First-principles data

When the (110) L21 TiRu2Ge surface (film thickness 6.4 Å) is calculated with DFT-HSE06, the theoretical band gap is 0.0 eV. We ran DFT-r2SCAN on the (001) surface of Y2OS2 (P21/c) (6.7 Å film) and found that its ionization energy is 6.2 eV. We ran DFT-PBEsol on the (110) CoPt3 surface (Pmmm, no. 47) (film thickness 6.6 Å) and found that its surface energy is 1.9 J/m2. When the (100) KRh2P2 surface (I4/mmm, no. 139) (film thickness 7.8 Å) is calculated with SevenNet-0 (machine-learned potential), the surface energy is 0.8 J/m2. When the Ta_Ag defect in chalcopyrite AgInTe2 (25% Ta substitution) is calculated with DFT-r2SCAN, the lattice constant a is 6.568 Å, the lattice constant c is 13.05 Å, the mean distance from the doped site to its 4 nearest neighbours is 2.647 Å and the change in volume per atom is 3.283 %. We ran r2SCAN+SOC on PtPd2Ni5Si4 (Pm, no. 6) and found that its density of states within about 0.4 eV of the Fermi level is 0.250 states/eV per atom. We ran DFT-HSE06 on a (110) film of ScCuSe2 (about 11 Å thick (on the ordered crystal's own axes), with Te for the outermost Se) and found that its ionization energy is 5.6 eV. When the neutral Vac_Ba defect (11-fold site) in Ba8IrO2 (P-1, no. 2) (calculated in a cell of 33 atoms) is calculated with HISS, the density of states within about 0.4 eV of the Fermi level is 0.726 states/eV per atom. We ran vdW-DF-C09 on SrPd2Bi (Pmmn, no. 59) and found that its theoretical band gap is 0.0 eV. We ran DFT-PBEsol on S substituting for I in SrAcO2I (I4mm) (1 in 5) and found that its substitution energy is 2.6 eV. We ran DFT-HSE06 on a (100) film of ScHf2Zn9 (about 8 Å thick (on the ordered crystal's own axes), with Ag for the outermost Zn) and found that its work function is 4.1 eV. We ran HSE12 on the (11-20) SnGe4Se2Te3 surface (R3m, no. 160) (film thickness 6.2 Å) (remark: doubtful: it includes the strain energy of another functional's geometry) and found that its surface energy is 0.3 J/m2. When Pb2Sb2O4ICl (Amm2, no. 38) is calculated with MACE-MPA-0 (machine-learned potential), the shear modulus (Hill average) is 9.27 GPa, the Young's modulus (Hill average) is 25.74 GPa, the highest zone-centre vibration of the computed cell is 531.9 cm⁻¹, the energy of mixing from PbSbO2I and PbSbO2Cl in the Cmcm structure is 9.090 meV/atom, the Poisson's ratio (Hill average) is 0.389 and the longitudinal speed of sound in a polycrystal is 2.733 km/s. We ran DFT-HSE06 on the (11-20) LaNiSb surface (P63/mmc, no. 194) (film thickness 8.7 Å) and found that its theoretical band gap is 0.5 eV. We ran DFT-r2SCAN on the neutral Ni_Co defect (next to 5 Co, 2 Fe and 5 Ni) in Fe2Co5Ni5 (C2/m, no. 12) (supercell size: 36 atoms, reference: pure elements) and found that its formation energy is 0.0 eV. When C substituting for Ge (site 1 of 11) in Ge11Si5 (P1) (1 in 44) is calculated with DFT-r2SCAN, the lattice constant a is 3.930 Å, the lattice constant b is 6.808 Å, the lattice constant c is 13.04 Å, the mean distance from the doped site to its 4 nearest neighbours is 2.084 Å and the change in volume per atom is -1.872 %. When the (100) surface of Ru6Pt (C2/m) (8.8 Å film) is calculated with PET-OMAD-S (machine-learned potential), the surface energy is 2.8 J/m2. We ran DFT (LDA) on the (10-10) Y3NiCu2Al3 surface (P-62m, no. 189) (film thickness 12.0 Å) and found that its work function is 2.6 eV. We ran AM05 on MgAl2Se2S2 (C2, no. 5) and found that its mean electron effective mass is 0.22 m_e. When a 2D sheet of SnSiTe3 (P-31m, no. 162) (2L) is calculated with rVV10, the cleavage energy is 0.4 J/m2. When Au substituting for Cd in CdSe (Fm-3m) (1 in 16) is calculated with MACE-MPA-0+D3(BJ) (machine-learned potential), the substitution energy is 1.4 eV. We ran DFT-PBEsol on the (110) Sc5RuPd4 surface (P4/mmm, no. 123) (film thickness 9.1 Å) and found that its surface energy is 1.5 J/m2. We ran TASK on the Sb_Pb defect in a sheet of CaPb2O2Cl2 (1 of 10 replaced) and found that its net spin moment of the cell is 1 μB and its largest spin moment on one atom is 0.333 μB. When Ag2Tl2S3Se (P1, no. 1) is calculated with DFT-HSE06, the theoretical band gap is 0.3 eV.